Computed values

1. orthorhombic ZrSSe (Pnma): GFN1-xTB (tight binding) (remark: doubtful: it relaxed to a cell whose proportions differ from the given one's by over 8%) average volume per atom 21.7 A^3/atom
2. tetragonal Li2SrSiS4 (I-42m): PET-MAD-S 1.6 (machine-learned potential) average volume per atom 20.4 A^3/atom